Simulation summary

[r2SCAN] RhLiSi (space group Pnma, #62): magnetic moment = 0.0 μ_B/atom
[r2SCAN] dichromium nitride (space group P-31m, #162): magnetic moment = 0.0 μ_B/atom
[PBE] ZnSr2Sb2 (space group Ibam, #72): magnetic moment = 0.0 μ_B/atom
[r2SCAN+rVV10] Cs2RhO3 (space group Immm): magnetic moment = 0.0 μ_B/atom
[r2SCAN] Ni9Mn8Li10Ge9 (space group I-4m2, #119): magnetic moment = 0.9 μ_B/atom
[HSEsol] Cs2RbPtAu (space group P3m1): magnetic moment = 0.0 μ_B/atom
[r2SCAN+rVV10] CoMnSi (space group P-3m1, #164): magnetic moment = 0.7 μ_B/atom
[r2SCAN] NiAgK2F6 (space group Fm-3m, #225): magnetic moment = 0.1 μ_B/atom